Calculations on a sheet of 3R-tungsten(IV) sulfide (1 layer) with TASK yield an EA of 3.8 eV.
Calculations on a sheet of SrMg2I6 (C2/m) (2 layers) with rev-vdW-DF2 yield an EA of 3.2 eV.
With DFT (PBEsol), we obtain for the (110) surface of orthorhombic CdAs2 (cadmium diarsenide) (Pna2_1, #33) (9.9 Å film) an EA of 3.7 eV.
With HSE06+D3, we obtain for a sheet of monoclinic CdPSSe2 (C2/m, #12) (1 layer) an EA of 3.8 eV.